Simulation summary

According to the study of a defect in HSE06 (with r²SCAN's lattice and size correction), a potassium dopant on a lead site (K_Pb) in La2PbS4 (space group I-42d) has a donor ionisation energy EC − ED calculated with HSE06 of 2.04 eV, a HSE06 defect acceptor level above the VBM of 0.75 eV and a deepest defect level from the nearest band edge (HSE06) of 0.75 eV.